Calculated properties

When Heusler Ru2MnSi is calculated with AM05 (remark: in its own antiferromagnetic order), the magnetization M is 0.00 μB per atom.

We ran AM05 on L12 ThRh3 and found that its magnetization M is 0.00 μB per atom.